(10-11)-oriented Bi2 Mg2 Sr1 surface (P-3m1) by DFT-r2SCAN → surface energy 0.40 J/m²
(110)-oriented Si surface by DFT-r2SCAN → surface energy 1.73 J/m²; vs experimental value: surface energy 1.81 J/m² (single crystal, (110) face, double cantilever beam)
Rb2Pb(SeO3)2 (R-3m), (01-15) surface by r2SCAN+rVV10 → surface energy 0.28 J/m²
(302)-oriented Dy2 O4 Sr1 surface (Pnma) by DFT-r2SCAN → surface energy 1.26 J/m²
(110)-oriented Ce1 Ni6 Zn6 surface (Immm), NSP calculation by DFT-r2SCAN → surface energy 1.54 J/m²
(20-23)-oriented Ac1 Fe2 H6 surface (P6/mmm) by DFT-r2SCAN → surface energy 1.05 J/m²
(110)-oriented Cs3 Te22 surface (I4/m) by DFT-r2SCAN → surface energy 0.12 J/m²
B2 TiZn (Pm-3m), (211) surface by DFT-r2SCAN → surface energy 2.13 J/m²
(11-22)-oriented Fe3 Mn1 Ti2 surface (P63/mmc) by DFT-r2SCAN → surface energy 2.40 J/m²
(110)-oriented Fe1 Ir3 surface (Pm-3m) by DFT-r2SCAN → surface energy 2.66 J/m²
(010)-oriented wurtz-stannite Li2CdGeO4 surface by DFT-r2SCAN → surface energy 0.53 J/m²
(0001)-oriented Li4 P2 Sr1 surface (R-3m) by DFT-r2SCAN → surface energy 0.52 J/m²
(11-20)-oriented Bi1 Sc1 Te3 surface (R3m) by r2SCAN+rVV10 → surface energy 0.67 J/m²
Mn13Fe3 (Amm2), (100) surface by DFT-r2SCAN → surface energy 1.73 J/m²
LiBH3 (P21/c), (021) surface by r2SCAN+rVV10 → surface energy 0.32 J/m²
(114)-oriented Al1 Si7 Ti4 surface (I-4m2) by DFT-r2SCAN → surface energy 1.79 J/m²
(20-1)-oriented Ge1 Mo1 O4 surface (C2/m) by DFT-r2SCAN → surface energy 1.21 J/m²
(21-30)-oriented Li2 Pd1 surface (P6/mmm) by DFT-r2SCAN → surface energy 0.79 J/m²
(331)-oriented cubic K2SiH6 surface by DFT-r2SCAN → surface energy 0.23 J/m²
KBi5S8 (C2/m), (20-1) surface by DFT-r2SCAN (remark: may be polar) → surface energy 0.25 J/m²
Ti3SnO8 (P2), (010) surface by r2SCAN+U+rVV10 → surface energy 1.56 J/m²
(001)-oriented Cu2 Rb1 S3 surface (C2/m) by DFT-r2SCAN → surface energy 0.11 J/m²
Ca5V3O12 (Pnma), (011) surface by DFT-r2SCAN → surface energy 0.67 J/m²
(12-1)-oriented Cr1 Mn1 Zr1 surface (Pm) by DFT-r2SCAN → surface energy 2.07 J/m²
(310)-oriented B2 Fe1 Rh5 Sc2 surface (P4/mbm) by DFT-r2SCAN → surface energy 2.40 J/m²
A15 Mo3Si (Pm-3n), (221) surface by DFT-r2SCAN → surface energy 3.03 J/m²
(10-13)-oriented Ge1 Mn3 Ti2 surface (P63/mmc) by DFT-r2SCAN → surface energy 1.90 J/m²
(010)-oriented Co2 Ge3 Sm3 surface (Cmcm), NSP calculation by DFT-PBEsol → surface energy 0.89 J/m²
Co2C (Pnnm), (111) surface by DFT-r2SCAN → surface energy 2.11 J/m²
TmCoO3 (Pnma), (100) surface, no spin by r2SCAN+U → surface energy 2.00 J/m²
(1-10)-oriented O7 P4 Se1 surface (P-1) by r2SCAN+D4 → surface energy 0.14 J/m²
(11-20)-oriented Mn1 S4 Zn3 surface (P3m1) by DFT-r2SCAN → surface energy 0.52 J/m²